Computed values

Crystal & Space group & Functional & Result \\
\hline
Rh2Ni & P4/nmm, no. 129 & DFT (r2SCAN) & unscreened plasma energy of free electrons 6.97 eV; least unscreened plasma energy over polarisations 5.84 eV; lowest plasmon 8.95 eV; plasmonic quality −ε1/ε2 at 633 nm 1.1; sunlight absorbed by an opaque piece 19 %; daylight through a 10 nm film 12 % \\
Cu4PdSr2Sb3 & P-4m2, no. 115 & DFT (r2SCAN) & unscreened plasma energy of free electrons 3.55 eV; least unscreened plasma energy over polarisations 1.95 eV; lowest plasmon 13.00 eV; sunlight absorbed by an opaque piece 52 %; daylight through a 10 nm film 32 %; width of hyperbolic range 0.00 eV \\